Computed values

Compound & Symmetry & Method & Result \\
\hline
SrLa2 & I4/mmm, #139 & GGA-PBEsol & DOS near EF (about ±0.2 eV) 1.147 states/eV per atom; mean Fermi speed 2.896 10⁵ m/s; isotropic shear modulus μ (Hill approximation) 13.08 GPa; isotropic Young's modulus in the Voigt–Reuss–Hill (VRH) scheme 32.51 GPa; C11 46.59 GPa; C12 -0.92 GPa \\
Ba2Au3Pb & Pmm2, #25 & BLYP & DOS near EF (about ±0.2 eV) 0.483 states/eV per atom \\